{"formula": "β-Si3N4", "sg": "P63/m", "case": "Ge on Si's site, charge -2, Ge relaxed off the site, like an interstitial beside a vacancy, no free-carrier scattering, 1e20 defects/cm³, averaged over directions", "xc": "PBEsol (partly with r²SCAN force constants) + T-matrix and Boltzmann transport", "remark": "the same calculation in r2SCAN missed its lab check on dopants that give free carriers; the defect's scattering is probably a little low; may not be converged in the phonon mesh; this method makes the pure crystal's conductivity far too high", "additional thermal resistivity at room temperature [m K/kW]": 9.2}
{"formula": "ionizing collision of an electron with a free TaHCl2 molecule producing TaCl2 + H⁺ + 2e", "xc": "CCSD(T)//ωB97X-D3(BJ)", "remark": "not checked against measurements; a ground state's spin is unsure", "minimum energy thermochemically required for the reaction at 0 K [eV]": 16.65}
{"formula": "gaseous Sn(OH)(OiPr)", "case": "name: hydroxo(isopropoxo)tin", "xc": "ωB97M-V without VV10//ωB97X-D3(BJ)", "permanent dipole moment (PDM) [D]": 2.27}
{"formula": "the reaction C2* → 2 C* on Mo(111)", "xc": "optB88-vdW//rev-vdW-DF2", "remark": "not checked against measurements", "reaction energy E_rxn, non-interacting separate adsorbates [eV]": 0.76}
{"formula": "H-covered Si(001)-2×1", "case": "reaction SiCl2(g) + H* → SiHCl2* (insertion in a surface bond) at a surface Ge atom next to Ge, 2.36 nm² cell", "xc": "HSE06-D3(BJ)//r²SCAN+rVV10", "remark": "not checked against measurements", "forward reaction barrier from the adsorbed state [eV]": 0.59, "transition state energy with respect to the isolated reactants [eV]": -0.18, "activation energy of the reverse reaction [eV]": 2.13, "effective energy barrier (largest climb from any state to any later state on the path) [eV]": 0.59}
{"formula": "α-quartz silica", "case": "Cu_{Si}, net spin moment: 3 μB for charge 0, 2 μB for charge -1", "xc": "DFT-r2SCAN", "remark": "such energies were too low in their lab check", "photon energy of vertical emission on electron capture at charge 0, if radiative [eV]": 4.07, "vertical photoionisation energy for electron release from charge state -1 [eV]": 5.77, "vertical emission energy for radiative capture of a hole by the defect in charge state -1 [eV]": 0.84, "vertical optical transition energy for hole ionization at q = 0 [eV]": 2.54}
{"formula": "mixed H/Cl-terminated Si(100)-(2×1), made from the one-H-per-dimer-atom surface by replacing 1.7 H per nm² with Cl", "case": "reaction H(surface) + HCl(g) → Cl(surface) + H2(g), lateral cell area of 1.18 nm²", "xc": "HSE06//r²SCAN+rVV10", "remark": "r2SCAN+rVV10 missed its lab check on metals", "mean energy of reaction for building up this coverage from zero [eV]": -0.65, "incremental reaction energy, averaged from 0.8 per nm² up to this coverage [eV]": -0.65}
{"formula": "wurtzite AlN with B on 12.5% of the cation sites and Gd on 12.5% of the cation sites", "case": "stress-free, one quasi-random Al36B6Gd6N48 cell", "xc": "r²SCAN+rVV10", "effective coordination number of N": 2.9, "mean bond distance of N to its bonded neighbours [Å]": 1.794}
{"formula": "H-transfer step from adsorbed CHCHCCHCHC to the Ru(10-11) surface, CHCHCCHCHC* → CCHCHCCHC* + H*", "xc": "optB88-vdW//rev-vdW-DF2", "remark": "not checked against measurements", "reaction energy E_rxn, non-interacting separate adsorbates [eV]": -0.46}
{"formula": "InGaZnO4 in the amorphous phase", "case": "O atom (bonded to 1 In, 1 Ga and 1 Zn; 2.88 Å from the defect) at an O vacancy holding one H (charge +1; as H on metal; the missing O was bonded to 2 In, 1 Ga and 1 Zn; nearest metals Ga at 2.0 Å, In at 2.3 Å, Zn at 2.3 Å, In at 2.4 Å and Zn at 3.3 Å)", "xc": "DFT-r2SCAN", "remark": "not checked against measurements; a learned potential made the glass; without the cell's charged background, about 0.2 eV higher per unit of positive charge; with the core hole its sign may differ", "ΔEB(O 1s, initial state) with respect to the pristine-film O average [eV]": -0.42, "ΔEB(O 1s, initial state) with respect to the same site in the defect-free cell [eV]": 0.25}
{"formula": "C", "sg": "Fd-3m", "case": "Se on C's site, charge +2, atom: C with 3 C at 1.52 Å and 1 Se at 1.78 Å, 1.8 Å from the defect", "xc": "PBEsol ΔSCF on r²SCAN geometries", "remark": "such values missed their lab check", "C 1s core-level shift relative to the perfect crystal [eV]": 2.59}
{"formula": "N2O adsorbate on non-crystalline HfO2 with an areal density of 6.7 OH groups per nm²", "case": "molecular adsorbate, areal density 0.84 nm⁻²", "xc": "r²SCAN+rVV10", "remark": "one small patch, and a learned potential made the glass", "deformation energy of the surface [eV]": 0.04, "deformation energy of the adsorbate [eV]": 0.00, "interaction energy between the distorted adsorbate and distorted surface [eV]": -0.52, "ΔEc,nl on adsorption (nonlocal dispersion term) [eV]": -0.23, "ΔZPE_ads [eV]": 0.03, "maximum harmonic frequency of the adsorbate [cm^-1]": 2358}
{"formula": "Heusler Pd2ScAl", "xc": "DFT-PBEsol", "remark": "not checked against measurements; the phonons aren't converged; the lattice has imaginary phonons at 295 K in one or more functionals", "ρ₀λ figure of merit in the constant-mean-free-path approximation [×10⁻¹⁶ Ω m²]": 9.61}
{"formula": "Ir (iridium)", "sg": "Fm-3m", "case": "manganese on an iridium site at a coherent twin boundary (CTB) on (111)", "xc": "PBEsol on r²SCAN geometries", "remark": "not checked against measurements; this method finds another magnetic state", "E_seg at the site nearest the fault plane, negative for binding [eV]": -0.089}
{"formula": "the gas-phase reaction Hf(CH3O)3Cp + B(OH)(OSiH3)2 → Hf(OB(OSiH3)2)(CH3O)2Cp + CH3OH", "case": "second reactant: a molecular model of boron's hydroxyl; surface modeled: silica", "xc": "transition-state theory with Eckart tunneling on ωB97M-V//ωB97X-D3(BJ)", "remark": "not checked against measurements; overstated, as the saddle lies below the reactants", "log10 k_HPL at 100 °C (k in cm³/molecule/s)": -15.0, "log10 k_HPL at 200 °C (k in cm³/molecule/s)": -15.5, "log10 k_HPL at 300 °C (k in cm³/molecule/s)": -15.8, "log10 k_HPL at 400 °C (k in cm³/molecule/s)": -16.0}
{"formula": "gas-phase dissociative ionization e⁻ + Cu(thd) → Cu⁺ + thd + 2 e⁻", "case": "thd: 2,2,6,6-tetramethyl-3,5-heptanedionato", "xc": "B2GP-PLYP-D3(BJ)//ωB97X-D3(BJ)", "remark": "not checked against measurements", "minimum energy thermochemically required for the reaction at 0 K [eV]": 11.41}
{"formula": "bare TiN(100) slab", "case": "reaction Ru(EtCp)(dmpd) → Ru(EtCp)* + dmpd* (Ru(EtCp)(dmpd) = (2,4-dimethylpentadienyl)(ethylcyclopentadienyl)ruthenium) at a full inhibitor layer of pyridine (bound by pyridine → C5H4N* + ½ H2; 4.5 per nm²), less one molecule per cell,, A = 1.78 nm², P = 10 Pa", "xc": "transition-state theory on optB88-vdW//r²SCAN+rVV10", "remark": "not checked against measurements; a structure isn't fully relaxed; from a constrained structure, not a true saddle; its electronic state is in doubt; the final products' energy is unknown; with estimated vibrations", "log10 of the net turnover frequency in s⁻¹ at 150 °C, neglecting competing reactions": -76.9, "log10 of the net turnover frequency in s⁻¹ at 250 °C, neglecting competing reactions": -62.5, "log10 of the net turnover frequency in s⁻¹ at 350 °C, neglecting competing reactions": -52.7}
{"formula": "Cu (111), bare", "case": "reaction Hf(NEtMe)4 → Hf(NEtMe)3* + NEtMe* (Hf(NEtMe)4 = tetrakis(ethylmethylamido)hafnium) at a full inhibitor layer of acetylacetone (enol) (bound by Hacac → C5H7O2* + ½ H2; 2.7 per nm²), lateral cell area: 1.48 nm²", "xc": "r²SCAN+rVV10", "remark": "the inhibitors move aside, over an unknown barrier", "qB(reacting Cu, TS) from Bader charge analysis [e]": 0.24, "qB(reacting Hf, TS) from Bader charge analysis [e]": 2.54, "qB(reacting N, TS) from Bader charge analysis [e]": -1.09}
{"formula": "Na + Os system (two neutral atoms in free space)", "case": "lowest potential curve found, separated-atom asymptote set to zero", "xc": "scalar-relativistic r²SCAN", "remark": "not checked against measurements", "energy relative to the separated atoms at R = 0.6 Å [eV]": 667.0, "energy relative to the separated atoms at R = 0.7 Å [eV]": 386.5, "energy relative to the separated atoms at R = 0.8 Å [eV]": 237.7}
{"formula": "anatase TiO2 with 1 Sc for Ti and 1 Sb for Ti in 8 formula units", "case": "lowest arrangement found, stress-free, space group Cm, the ideal anatase cell's axes a ≤ b", "xc": "DFT (LDA)", "remark": "the same calculation in r2SCAN+rVV10 missed its lab check; the cell is polar, so this may be a frozen ferroelectric's response", "frequency of the a-polarised soft phonon [cm^-1]": 57, "soft-mode frequency (E ∥ b) [cm^-1]": 56, "wavenumber of the soft transverse optical phonon polarised along c [cm^-1]": 328, "ratio of the soft-mode dielectric strength to the ionic permittivity along a": 0.29, "relative contribution of the soft mode to the lattice dielectric constant along b": 0.16, "fraction of the c-axis ionic permittivity due to the soft mode": 0.11}
{"formula": "rutile-type TiO2 with 4 Si substituted for Ti per 8 formula units", "case": "single SQS, relaxed to zero stress, space group Cm, ideal rutile axes a ≤ b, single domain, 0 K, constant strain", "xc": "r²SCAN+rVV10 with PBEsol's Born charges and ε∞", "remark": "this method missed its lab check; the cell is polar, so this may be a frozen ferroelectric's response; undoped rutile TiO2 comes out much too soft", "dielectric constant along b between fields of ±1 MV/cm": 36.0, "field-induced polarization at 1 MV/cm along the b axis, for the stiffer field polarity [μC/cm2]": 3.06, "volumetric capacitive energy density at 1 MV cm⁻¹ along b, for the field sign giving the smaller induced polarization [J/cm³]": 1.52, "P_ind along b at 1 MV/cm (softer field polarity) [μC/cm2]": 3.13, "Wst (1 MV/cm, E ∥ b, softer sense) [J/cm³]": 1.57}
{"formula": "single Nb atom on a freestanding h-BN monolayer with a tetravacancy made by removing one nitrogen atom and its three nearest neighbours", "xc": "rev-vdW-DF2 on r²SCAN+rVV10 geometries", "remark": "the same calculation in r2SCAN+rVV10 missed its lab check", "Eb at the lowest-energy site, relative to the free atom (positive = bound) [eV]": 12.05, "ΔE at the most stable site, relative to an adatom on the defect-free sheet [eV]": -11.02}
{"formula": "zincblende gallium arsenide", "sg": "F-43m", "case": "B_{As}, charge 0, atom: B with 3 Ga at 2.09 Å, part of the defect", "xc": "DFT-r2SCAN", "ground-state Bader charge of B [e]": -0.44}
{"formula": "reactant complex of the gas-phase ligand exchange Al(CH3CH(CH3)O)(CH3)2 + SiH3N(CH3)2 → Al(CH3CH(CH3)O)(N(CH3)2)(CH3) + SiH3CH3", "case": "multiplicity: singlet", "xc": "ωB97M-V//ωB97X-D3(BJ)", "remark": "not checked against measurements", "ΔH_298 with respect to the isolated reactants [kJ/mol]": -109.0}